Calculated properties

Calculations on chalcopyrite CaGeN₂ with a calculation of effective masses (r²SCAN on HSE06's structure, without spin-orbit coupling) yield a hole mass in the lightest direction of 0.51 mₑ, a hole mass in the heaviest direction of 2.16 mₑ, a holes' distance to the next band at their edge of 0.67 eV, an electrons' least distance to the next band, among the states near their edge of 1.18 eV and a holes' least distance to the next band, among the states near their edge of 0.57 eV.
With r²SCAN, we obtain for K₄Li₅Au (I4/mmm) a share of sunlight that a flat surface absorbs of 20 %, a plasmonic quality −ε1/ε2 at 555 nm of 2.29, a reflectance at 555 nm of 78 %, a transmittance of daylight through a film 10 nm thick of 75 % and a contrast of the reflectance between polarisations at 555 nm of 26 points.